At the DD-r²SCAN level, interstitial Ta in beta-Si3N4 [P63/m] (net spin 3 μB at charge +2 and 2 μB at charge +1) shows a (2+/+) CTL above the VBM of 3.79 eV and a (2+/+) CTL below the CBM of 3.16 eV.

At the r²SCAN with HSE06 band edges level, Ge on S's site in Zn4SeS3 [P-43m] (an ordered alloy) (remark: an unsure finite-size correction; the host's gap may be too narrow) shows a (4+/+) CTL above the VBM of 0.39 eV and a (4+/+) CTL below the CBM of 2.65 eV.